Simulation summary

* 4H-SiC, Be on the C site (Be_C), 4H polytype, charge +3, spin 1/2, on the quasi-cubic site of C, about C1 symmetry, nucleus: Si with 4 C at 1.87 to 1.89 Å, 3.07 Å from the atom with the most spin: PBEsol on HSE06 geometries (remark: the isotropic part lacks core polarization) isotropic ²⁹Si hyperfine coupling a -33.6 MHz, axial ²⁹Si hyperfine coupling b (A∥ = a + 2b) -0.77 MHz